1. Mg2SSe4Zn3(010) (Cm), 4.0 Å thick film: PBEsol EA 3.32 eV
2. Hg3SSe2 (Cmc21), (100) surface, 19.2 Å film: HLE17 ionization potential (IP) 6.89 eV
3. Sb3Ti2Zr3 (P6_3/mcm), W on the Ti site, 1-in-8 replacement: PBEsol DOS near EF (about ±0.4 eV) 0.903 states/eV per atom
4. MnTi2V2(110) (I4/mmm), 4.3 Å thick film: r2SCAN+rVV10 (remark: doubtful) DOS near EF (about ±0.2 eV) 0.997 states/eV per atom, spin polarisation of the electronic states near the Fermi level -30.42 %, largest atomic spin magnetic moment 3.378 μB
5. CuAu-ordered copper indium sulfide: PBEsol GH 26.50 GPa, Young's modulus (Voigt–Reuss–Hill average) 71.29 GPa, stiffness matrix element C11 124.4 GPa, stiffness matrix element C12 41.57 GPa, stiffness matrix element C13 65.08 GPa
6. Hf2Nb2Zn (I4/mmm), (110) surface, 9.4 Å film: optPBE-vdW theoretical band gap Eg 0.00 eV
7. InScZr4 (Cmmm): PBEsol V/N 22.0 Å³/atom
8. As3Ga8Sb5 (Pm): r2SCAN DOS near EF (about ±0.4 eV) 0.034 states/eV per atom
9. Al2CuIr (Cmme), Ga on the Al site (14-fold site), 1-in-24 replacement: PBEsol energy of substitution 0.67 eV
10. Br6Tl2W (I4/m): r2SCAN V/N 30.9 Å³/atom
11. Cd3ZnS3Te (P3m1), (11-20) surface, 10.3 Å film: HSE06 theoretical band gap Eg 2.06 eV
12. CdO3Zn2 (Cc), neutral O-site vacancy (site 2 of 3), supercell size: 36 atoms: DD-PBE0 theoretical largest energy gap near the Fermi level 2.126 eV, theoretical electronic gap between occupied and empty levels 2.126 eV
13. AlBaFSi(100) (P4/nmm), 12.6 Å thick film: HSE06 EA 3.09 eV
14. Cu2In2SSe4Zn (Cm): r2SCAN V/N 23.5 Å³/atom
15. CsS2SeTi(100) (P-1), 16.1 Å thick film: HSEsol+SOC ionization potential (IP) 5.53 eV
16. CN2Nb2V (P3m1), neutral vanadium-site vacancy (next to 6 N), supercell size: 48 atoms: HISS M_tot per cell 7.052 μB, largest atomic spin magnetic moment 1.103 μB